Computed values

Q: What does transition-state theory on optB88-vdW//r²SCAN+rVV10 give for the reaction C6H6 → C6H5* + H* (by C-H scission) on clean W(110) (10 Pa gas pressure, 1.13 nm² cell) (remark: r2SCAN+rVV10 missed its lab check on sticking probabilities)?
A: The Arrhenius activation energy of the surface reaction starting from the adsorbed state at 250 °C is 0.75 eV, the log k (base 10, k in s⁻¹) for the surface reaction from the adsorbed state at 250 °C is 6.3, the log10 kr (reverse reaction, kr in s⁻¹) at 250 °C is 4.5 and the log10 of the reaction probability at 250 °C is 0.0.

Task: estimate the transition-state theory on r²SCAN+rVV10 result for the reaction [CH3O]* + Mo(NtBu)2(NMe2)2 → NMe2* + [CH3O]Mo(NtBu)2(NMe2) (Mo(NtBu)2(NMe2)2 = bis(tert-butylimido)bis(dimethylamido)molybdenum) at a full inhibitor layer of trimethoxy(propyl)silane (bound by Si(nPr)(OMe)3 → SiC5H13O2* + CH3O*; 1.7 per nm²) on clean TiN(100) (10 Pa gas pressure, 1.78 nm² cell) (remark: not checked against measurements; a higher saddle may lie on the way; an unconfirmed saddle; its electronic state is in doubt; with estimated vibrations).
Answer: Arrhenius activation energy of the surface reaction starting from the adsorbed state at 250 °C 1.74 eV, log10 of the forward prefactor in s⁻¹ at 250 °C, with the adsorbed state as the initial state 8.6 and log k (base 10, k in s⁻¹) for the surface reaction from the adsorbed state at 250 °C -8.2

Task: estimate the transition-state theory on r²SCAN+rVV10 result for the reaction Mo(NMe2)3* + H2 → MoH(NMe2)2* + HNMe2 on O-Mo(NMe2)3* on amorphous Al2O3 (7.2 OH nm⁻²) formed from Mo(NMe2)4 and O-H* by HNMe2 elimination (10 Pa gas pressure, 1.11 nm² cell) (remark: not checked against measurements; a spin crossing wasn't calculated; a structure isn't fully relaxed; its electronic state is in doubt; one patch of a glass that a learned potential made; the path was followed in a higher electronic state; the precursor's own reaction is doubtful; the slab has a lower form).
Answer: Arrhenius activation energy of the surface reaction starting from the adsorbed state at 250 °C 0.57 eV, log10 of the forward prefactor in s⁻¹ at 250 °C, with the adsorbed state as the initial state 11.5 and log k (base 10, k in s⁻¹) for the surface reaction from the adsorbed state at 250 °C 6.0

Q: What does transition-state theory on optB88-vdW//r²SCAN+rVV10 give for the reaction MoO2Cl2 → MoO2Cl2* (between the inhibitors) at a full inhibitor layer of butanethiol (bound by BuSH → C4H9S* + ½ H2; 5.7 per nm²), less one molecule per cell, on clean Ru(0001) (10 Pa gas pressure, 1.57 nm² cell) (remark: not checked against measurements; from a constrained structure, not a true saddle; the adsorbed precursor is ionized, so this holds only at about one per cell; the top may be a constrained point on the way into the layer; with estimated vibrations)?
A: The Arrhenius activation energy of the surface reaction starting from the adsorbed state at 400 °C is 0.56 eV and the log k (base 10, k in s⁻¹) for the surface reaction from the adsorbed state at 400 °C is 8.0.

Task: estimate the transition-state theory on optB88-vdW//r²SCAN+rVV10 result for the reaction O-H* + TiCl4 → O-TiCl3* + HCl at a full inhibitor layer of acetic acid (bound by AcOH + OH* → C2H3O2* + H2O; 3.4 per nm²) on amorphous SiO2 with 4.1 OH per nm² (1.45 nm² cell, gas at 10 Pa) (remark: not checked against measurements; one patch of a glass that a learned potential made; the slab has a lower form; with estimated vibrations).
Answer: Arrhenius activation energy of the surface reaction starting from the adsorbed state at 250 °C 1.41 eV, log k (base 10, k in s⁻¹) for the surface reaction from the adsorbed state at 250 °C -0.5, log10 kr (reverse reaction, kr in s⁻¹) at 250 °C 6.9 and log10 of the reaction probability at 250 °C -9.8

Q: What does transition-state theory on ωB97M-V//r²SCAN+rVV10 give for the reaction Cl* + Si2H6 → H* + SiH2(SiH3)Cl on dimerized Si(100)-(2×1) surface saturated with one Cl atom per dimer atom (10 Pa gas pressure, 1.18 nm² cell) (remark: r2SCAN+rVV10 missed its lab check on sticking probabilities; a lower, reacted state exists)?
A: The Arrhenius activation energy of the surface reaction starting from the adsorbed state at 250 °C is 1.51 eV, the log k (base 10, k in s⁻¹) for the surface reaction from the adsorbed state at 250 °C is -3.4, the log10 kr (reverse reaction, kr in s⁻¹) at 250 °C is -1.1 and the log10 of the reaction probability at 250 °C is -16.6.

Task: estimate the transition-state theory on r²SCAN+rVV10 result for the reaction [C5H7O2]* + Mo(NtBu)2(NMe2)2 → NMe2* + [C5H7O2]Mo(NtBu)2(NMe2) (Mo(NtBu)2(NMe2)2 = bis(tert-butylimido)bis(dimethylamido)molybdenum) at a full inhibitor layer of acetylacetone (enol) (bound by Hacac + NH2* → C5H7O2* + NH3; 3.4 per nm²) on amorphous Si3N4 with 4.3 NH2 and 4.3 NH per nm² (1.16 nm² cell, gas at 10 Pa) (remark: not checked against measurements; crowded by its periodic images; from a constrained structure, not a true saddle; its edge-sharing tetrahedra may be unusually reactive; one patch of a glass that a learned potential made; the slab has a lower form; with estimated vibrations).
Answer: Arrhenius activation energy of the surface reaction starting from the adsorbed state at 250 °C 5.55 eV, log10 of the forward prefactor in s⁻¹ at 250 °C, with the adsorbed state as the initial state 10.7 and log k (base 10, k in s⁻¹) for the surface reaction from the adsorbed state at 250 °C -42.8

Q: What does transition-state theory on r²SCAN+rVV10 give for the reaction O-H* + Ru(tmm)(CO)3 → O-Ru(CO)3(tmm·H)* (Ru(tmm)(CO)3 = tricarbonyl(trimethylenemethane)ruthenium) on amorphous TiO2 with 4.1 OH per nm² (1.46 nm² cell, gas at 10 Pa) (remark: this method missed its lab check on sticking probabilities; one patch of a glass that a learned potential made)?
A: The Arrhenius activation energy of the surface reaction starting from the adsorbed state at 250 °C is 1.09 eV, the log10 of the forward prefactor in s⁻¹ at 250 °C, with the adsorbed state as the initial state is 12.4, the log k (base 10, k in s⁻¹) for the surface reaction from the adsorbed state at 250 °C is 1.9, the log10 kr (reverse reaction, kr in s⁻¹) at 250 °C is -0.3 and the log10 of the forward turnover frequency in s⁻¹ at 250 °C, neglecting the reverse reaction is -4.1.

Task: estimate the transition-state theory on rev-vdW-DF2//r²SCAN+rVV10 result for the reaction [C2H5S]* + Hf(NMe2)4 → NMe2* + [C2H5S]Hf(NMe2)3 (Hf(NMe2)4 = tetrakis(dimethylamido)hafnium) at a full inhibitor layer of ethanethiol (bound by EtSH + OH* → C2H5S* + H2O; 3.3 per nm²) on a-HfO2 (6.7 OH/nm²) (10 Pa gas pressure, 1.19 nm² cell) (remark: not checked against measurements; from a constrained structure, not a true saddle; one patch of a glass that a learned potential made; the products lie above the transition state; with estimated vibrations).
Answer: Arrhenius activation energy of the surface reaction starting from the adsorbed state at 250 °C 0.78 eV, log k (base 10, k in s⁻¹) for the surface reaction from the adsorbed state at 250 °C 5.6 and log10 of the reaction probability at 250 °C -14.5

Q: What does transition-state theory on rev-vdW-DF2//r²SCAN+rVV10 give for the reaction O-H* + MoO2Cl2 → O-MoO2Cl* + HCl at a full inhibitor layer of acetic acid (bound by AcOH + OH* → C2H3O2* + H2O; 4.5 per nm²), less one molecule per cell, on m-ZrO2(-111) hydroxylated with 4.5 bridging OH nm⁻² (10 Pa gas pressure, 1.33 nm² cell) (remark: not checked against measurements; with estimated vibrations)?
A: The Arrhenius activation energy of the surface reaction starting from the adsorbed state at 400 °C is 1.25 eV, the log k (base 10, k in s⁻¹) for the surface reaction from the adsorbed state at 400 °C is 3.8 and the log10 of the reaction probability at 400 °C is -2.6.

Task: estimate the transition-state theory on rev-vdW-DF2//r²SCAN+rVV10 result for the reaction O-H* + Ti(NMe2)4 → O-Ti(NMe2)3* + HNMe2 (Ti(NMe2)4 = tetrakis(dimethylamido)titanium) on Cu2O(100) with a bridging OH density of 5.6 nm⁻², as a model of the native oxide on Cu (10 Pa gas pressure, 1.43 nm² cell) (remark: this method missed its lab check on sticking probabilities).
Answer: Arrhenius activation energy of the surface reaction starting from the adsorbed state at 250 °C 0.18 eV, log k (base 10, k in s⁻¹) for the surface reaction from the adsorbed state at 250 °C 8.9, log10 kr (reverse reaction, kr in s⁻¹) at 250 °C 7.9 and log10 of the reaction probability at 250 °C -2.1

Q: What does transition-state theory on rev-vdW-DF2//r²SCAN+rVV10 give for the reaction Hf(NMe2)4 → C8H23HfN4* + H* (by C-H scission; Hf(NMe2)4 = tetrakis(dimethylamido)hafnium) at a full inhibitor layer of aniline (bound by aniline → C6H6N* + H*; 4.5 per nm²) on clean C54-TiSi2(001) (10 Pa gas pressure, 1.57 nm² cell) (remark: not checked against measurements; a higher saddle may lie on the way; the inhibitors move aside, over an unknown barrier; the slab has a lower form; with estimated vibrations)?
A: The Arrhenius activation energy of the surface reaction starting from the adsorbed state at 250 °C is 2.83 eV, the log k (base 10, k in s⁻¹) for the surface reaction from the adsorbed state at 250 °C is -19.2, the log10 kr (reverse reaction, kr in s⁻¹) at 250 °C is 1.6 and the log10 of the reaction probability at 250 °C is -34.2.

Task: estimate the transition-state theory on r²SCAN+rVV10 result for the reaction nPrCOOH → C4H7O2* + H* (by O-H scission; nPrCOOH = butanoic acid) on clean Cu(111) (10 Pa gas pressure, 0.88 nm² cell) (remark: this method missed its lab check on sticking probabilities).
Answer: Arrhenius activation energy of the surface reaction starting from the adsorbed state at 250 °C 0.49 eV, log10 of the forward prefactor in s⁻¹ at 250 °C, with the adsorbed state as the initial state 12.8, log k (base 10, k in s⁻¹) for the surface reaction from the adsorbed state at 250 °C 8.2, log10 kr (reverse reaction, kr in s⁻¹) at 250 °C 3.1 and log10 of the reaction probability at 250 °C -1.5

Task: estimate the transition-state theory on rev-vdW-DF2//r²SCAN+rVV10 result for the reaction MoCl5 → MoCl4* + Cl* at a full inhibitor layer of 3-hexyne (bound by hexyne → C6H9* + ½ H2; 3.3 per nm²), less one molecule per cell, on bare Mo(110) (1.54 nm² cell, gas at 10 Pa) (remark: not checked against measurements; an unconfirmed saddle; with estimated vibrations).
Answer: Arrhenius activation energy of the surface reaction starting from the adsorbed state at 400 °C 0.34 eV, log k (base 10, k in s⁻¹) for the surface reaction from the adsorbed state at 400 °C 10.7 and log10 of the forward turnover frequency in s⁻¹ at 400 °C, neglecting the reverse reaction 4.1

Task: estimate the transition-state theory on ωB97M-V//r²SCAN+rVV10 result for the reaction O-H* + Ru(tmm)(CO)3 → O-Ru(CO)3(tmm·H)* (Ru(tmm)(CO)3 = tricarbonyl(trimethylenemethane)ruthenium) at a full inhibitor layer of acetylacetone (enol) (bound by Hacac + OH* → C5H7O2* + H2O; 3.1 per nm²) on a-Ta2O5 (4.7 OH/nm²) (10 Pa gas pressure, 1.27 nm² cell) (remark: not checked against measurements; one patch of a glass that a learned potential made; the slab has a lower form; with estimated vibrations).
Answer: Arrhenius activation energy of the surface reaction starting from the adsorbed state at 250 °C 1.85 eV, log k (base 10, k in s⁻¹) for the surface reaction from the adsorbed state at 250 °C -4.9, log10 kr (reverse reaction, kr in s⁻¹) at 250 °C 2.5 and log10 of the forward turnover frequency in s⁻¹ at 250 °C, neglecting the reverse reaction -11.9

Task: estimate the transition-state theory on rev-vdW-DF2//r²SCAN+rVV10 result for the reaction O-H* + MoOCl4 → O-MoOCl3* + HCl on native oxide of tungsten, modeled as amorphous WO3 with 4.1 OH per nm² (10 Pa gas pressure, 1.46 nm² cell) (remark: this method missed its lab check on sticking probabilities; a lower path may exist; one patch of a glass that a learned potential made; the saddle may be that of another motion).
Answer: Arrhenius activation energy of the surface reaction starting from the adsorbed state at 250 °C 0.67 eV, log k (base 10, k in s⁻¹) for the surface reaction from the adsorbed state at 250 °C 6.8, log10 kr (reverse reaction, kr in s⁻¹) at 250 °C 8.5 and log10 of the reaction probability at 250 °C -3.7

Q: What does transition-state theory on r²SCAN+rVV10 give for the reaction Si-H* + MoOCl4 → Si-(MoOCl4·H)* on 4H-SiC(0001):H (one Si–H bond per topmost Si) (10 Pa gas pressure, 0.98 nm² cell) (remark: this method missed its lab check on sticking probabilities; an electron probably moves on adsorption; on the hexagonally stacked one of this polytype's two terraces)?
A: The Arrhenius activation energy of the surface reaction starting from the adsorbed state at 250 °C is 1.57 eV, the log10 of the forward prefactor in s⁻¹ at 250 °C, with the adsorbed state as the initial state is 11.6, the log k (base 10, k in s⁻¹) for the surface reaction from the adsorbed state at 250 °C is -3.6 and the log10 of the forward turnover frequency in s⁻¹ at 250 °C, neglecting the reverse reaction is -13.1.